{"formula": "Mg₂Zn₃STe₄", "sg": "Cm", "xc": "PET-MAD-S 1.6 (machine-learned potential)", "volume [Å³ per atom]": 28.3}